Calculated properties

* Zr2IrP [P21/m]: r2SCAN nearest neighbours (Ir–P) 2.51 Å, nearest neighbours (Zr–P) 2.70 Å, nearest neighbours (Zr–Ir) 2.73 Å